Calculated properties

crystal & case & theory & remark & result \\
\hline
F/Si(100)-(2×1) with F-Si-Si-F dimers & etch step (*Si)CF3 + HF(g) → *SiF + CHF3(g) (HF breaking the last C-Si back bond; once the site has reacted with 2 F2; C in place of the reacting Si atom), simulation box with 1.18 nm² in-plane area & r²SCAN+rVV10 & may include the relief of strain in an etched pit & change in supercell dipole along the outward surface normal, from the pre-reaction surface to the post-reaction surface free of gaseous products 0.00 e Å \\
α-cristobalite SiO2(101) with 4.9 single silanols per nm² & etch step (*O)3GeF + HCl(g) → (*O)2GeClF + *OH (HCl breaking the Ge-O back bond; Ge in place of the reacting Si atom), 1.63 nm² cell & r²SCAN+rVV10 & - & dipole change Δμ per cell along the outward surface normal (adsorbed-product state minus starting surface) 0.03 e Å \\